Calculated properties

crystal & space group & system & measured & method & remark & result \\
\hline
zinc telluride (ZnTe) & F$\bar{4}$3m & -4.5% strain applied along the [110] axis & unstrained ZnTe (sphalerite, F-43m): electronic permittivity 7.28 & GGA-PBEsol & doubtful & ⟨ε$_{∞}$⟩ 9.146 \\
Nb2AsP3 & Cm & -0.75% uniaxial strain along [001] & - & GGA-PBE & - & lattice parameter a 9.005 Å; lattice parameter b 3.314 Å; c 7.604 Å; density ρ 5.883 g/cc; mean nearest-neighbor separation 2.513 Å; shortest P nearest-neighbour distance 2.334 Å \\